Computed values

the RPA on two polymorphs (on r2SCAN's orbitals) predicts that monoclinic LaVO4 (lanthanum vanadium oxide) [P21/c, monoclinic] has a RPA total-energy difference with respect to the other phase (positive if this one is higher) of -5 meV atom⁻¹.